Calculated properties

formula; space group; system; functional; remark; conduction-band effective mass [m0]
orthorhombic Pb3STe2; Immm; (010)-plane biaxial strain: +3%, cell clamped out of plane; r²SCAN; doubtful; 0.17